First-principles data

According to r2SCAN meta-GGA, anorpiment (arsenic trisulfide) (pressure: 2 GPa) has an onset of strong absorption (10 per μm) of 2.636 eV, a reflectance at 589 nm of 28.40 %, a refractive index at 589 nm of 3.281, an extinction coefficient at 589 nm of 0.026, a refractive index at 193 nm of 1.925 and an extinction coefficient at 193 nm of 2.088. Experimentally, As2S3 (amorphous) at ambient pressure has a refractive index of 2.4 (fiber glass).